[r²SCAN] added carbon atom in amorphous TiN, mean over cells, without zero-point energy (remark: not checked against measurements; a site's energy may be too low, if the glass itself settled; a most stable site has a host atom moved to another place, and a lower one may have been missed; leaves out a cell with no converged saddle; for H in metallic glasses such barriers are mostly above the measured ones; a learned potential made the glass): energy barrier to diffusion E_diff = 3.93 eV
[PBEsol on rescaled r²SCAN geometries] added bromine atom in amorphous Ta36Si14N50, in one cell, at the highest saddle of the easiest endless path, with nearby atoms Si 2.30, Ta 2.48, N 2.53, Ta 2.60, N 2.63, Ta 2.70, Ta 3.01 Å away, without zero-point energy (remark: not checked against measurements; a most stable site has a host atom moved to another place, and a lower one may have been missed; for H in metallic glasses such barriers are mostly above the measured ones; a learned potential made the glass): energy barrier to diffusion E_diff = 4.22 eV
[RPBE on rescaled r²SCAN geometries] added argon atom in amorphous Ti37Al27C36, mean over cells, without zero-point energy (remark: not checked against measurements; a site's energy may be too low, if the glass itself settled; a saddle's energy may be too low, if the glass itself settled; a most stable site has a host atom moved to another place, and a lower one may have been missed; an unconverged hop may be higher; leaves out a cell with no converged saddle; for H in metallic glasses such barriers are mostly above the measured ones; a learned potential made the glass): energy barrier to diffusion E_diff = 2.74 eV
[PBEsol on rescaled r²SCAN geometries] added oxygen atom in amorphous WN, in one cell, at the highest saddle of the easiest endless path, with nearby atoms W 2.02, W 2.10, W 2.16, W 2.28 Å away, without zero-point energy (remark: not checked against measurements; one hop may have a higher saddle; an unconverged hop may be higher; for H in metallic glasses such barriers are mostly above the measured ones; a learned potential made the glass): energy barrier to diffusion E_diff = 2.43 eV